{"compound": "NbVMo2B4", "space_group": "Amm2, orthorhombic", "system": "Al_B defect (site 1 of 3), on 1 of 12 sublattice sites", "method": "DFT-HSE06", "electronic density of states near the Fermi level (within about 0.4 eV) [states/eV per atom]": 0.338}
{"compound": "Ca2Pd3Ga", "space_group": "R-3m, rhombohedral", "system": "Ta_Ca defect, 6.25% Ta substitution", "method": "DFT-HSE06", "electronic density of states near the Fermi level (within about 0.4 eV) [states/eV per atom]": 0.360}
{"compound": "Ag5Al", "space_group": "P4/mmm, tetragonal", "method": "optB86b-vdW", "electronic density of states near the Fermi level (within about 0.4 eV) [states/eV per atom]": 0.282}
{"compound": "Nb3B2", "space_group": "P4/mbm, tetragonal", "system": "Al_Nb defect (6-fold site), on 1 of 18 sublattice sites", "method": "DFT-HSE06", "electronic density of states near the Fermi level (within about 0.4 eV) [states/eV per atom]": 0.261}
{"compound": "TaPt2S2Se4", "space_group": "P3m1, trigonal", "system": "Ta_Pt (q = 0) defect (next to 3 S and 3 Se), 36 atoms per supercell", "method": "DFT (LDA)", "electronic density of states near the Fermi level (within about 0.4 eV) [states/eV per atom]": 0.388}
{"compound": "TaSn2SSe5", "space_group": "P3m1, trigonal", "method": "AM05", "electronic density of states near the Fermi level (within about 0.4 eV) [states/eV per atom]": 0.246}
{"compound": "GeSi7", "space_group": "R-3m", "method": "N12-SX", "electronic density of states near the Fermi level (within about 0.4 eV) [states/eV per atom]": 0.382}
{"compound": "Ca2Pt3ZnSi4", "space_group": "P-4m2", "method": "OFR2", "electronic density of states near the Fermi level (within about 0.4 eV) [states/eV per atom]": 0.382}
{"compound": "Mg2NiAg", "space_group": "Fm-3m, cubic", "system": "Au_Ag defect, on 1 of 8 sublattice sites", "method": "DFT (LDA)", "electronic density of states near the Fermi level (within about 0.4 eV) [states/eV per atom]": 0.400}
{"compound": "TaCr2", "space_group": "Fd-3m, cubic", "system": "Mo_Ta defect, 25% Mo substitution", "method": "DFT-PBEsol", "electronic density of states near the Fermi level (within about 0.4 eV) [states/eV per atom]": 1.178}
{"compound": "In2AlN2P", "space_group": "Pm, monoclinic", "system": "Se_P defect (next to 4 In), on 1 of 4 sublattice sites", "method": "DFT-HSE06", "electronic density of states near the Fermi level (within about 0.4 eV) [states/eV per atom]": 0.115}
{"compound": "hexagonal VB2", "system": "Te_B defect, 2.08% Te substitution", "method": "DFT (LDA)", "electronic density of states near the Fermi level (within about 0.4 eV) [states/eV per atom]": 0.466}
{"compound": "Hf3AuN", "space_group": "Pm-3m, cubic", "method": "vdW-DF-C09", "electronic density of states near the Fermi level (within about 0.4 eV) [states/eV per atom]": 0.547}
{"compound": "Ti5VAu2", "space_group": "P-4m2, tetragonal", "method": "DFT-r2SCAN", "electronic density of states near the Fermi level (within about 0.4 eV) [states/eV per atom]": 0.894}
{"compound": "IrInO4", "space_group": "P2_1/c, monoclinic", "system": "Li_i (q = 0) defect, 24 atoms per supercell", "method": "DFT-HSE06", "electronic density of states near the Fermi level (within about 0.4 eV) [states/eV per atom]": 0.216}
{"compound": "SnZrNb2S8", "space_group": "P2/m, monoclinic", "system": "Sn_Nb (q = 0) defect (site 2 of 2), 24 atoms per supercell", "method": "r²SCAN+D3(BJ)", "electronic density of states near the Fermi level (within about 0.4 eV) [states/eV per atom]": 0.370}
{"compound": "quadruple perovskite CaCu3Mn4O12", "system": "Bi_Mn defect, on 1 of 8 sublattice sites", "method": "DFT-PBEsol", "remark": "doubtful: the moment doesn't fit the electron count, so bands are partly filled on this k-mesh", "electronic density of states near the Fermi level (within about 0.4 eV) [states/eV per atom]": 0.228, "spin polarization near E_F [%]": -0.69, "M_tot per cell [μB]": 15.6, "maximum site-projected spin moment [μB]": 2.346}
{"compound": "La3ZnN", "space_group": "R-3c, rhombohedral", "system": "O_N defect, on 1 of 6 sublattice sites", "method": "DFT-PBEsol", "electronic density of states near the Fermi level (within about 0.4 eV) [states/eV per atom]": 0.734}
{"compound": "Hf4Nb2Al3C3", "space_group": "C2/c, monoclinic", "system": "Zn_Al defect (site 2 of 2), on 1 of 6 sublattice sites", "method": "HSEsol", "electronic density of states near the Fermi level (within about 0.4 eV) [states/eV per atom]": 0.280}
{"compound": "Nb2Co12P7", "space_group": "P-6", "system": "neutral P vacancy (next to 7 Co and 2 Nb), 42-atom cell", "method": "DFT-r2SCAN", "electronic density of states near the Fermi level (within about 0.4 eV) [states/eV per atom]": 0.533, "spin polarization near E_F [%]": -3.63, "M_tot per cell [μB]": 18.2, "maximum site-projected spin moment [μB]": 1.323}
{"compound": "ScZrCu10", "space_group": "Pmmm, orthorhombic", "system": "B_i (q = 0) defect, 24 atoms per supercell", "method": "AM05", "electronic density of states near the Fermi level (within about 0.4 eV) [states/eV per atom]": 0.554}
{"compound": "NaPd3Ge2", "space_group": "Imma, orthorhombic", "system": "Pt_Pd defect (site 2 of 2), on 1 of 18 sublattice sites", "method": "DFT-HSE06", "electronic density of states near the Fermi level (within about 0.4 eV) [states/eV per atom]": 0.174}
{"compound": "CuBSe2", "space_group": "C2/m", "system": "Bi substituting for Se (4-fold site), 1 in 16", "method": "DFT-HSE06", "electronic density of states near the Fermi level (within about 0.4 eV) [states/eV per atom]": 0.209}
{"compound": "Rh5NiS8", "space_group": "I-4m2, tetragonal", "system": "V_Rh (q = 0) defect (4-fold site), 28 atoms per supercell", "method": "DFT (LDA)", "electronic density of states near the Fermi level (within about 0.4 eV) [states/eV per atom]": 0.675}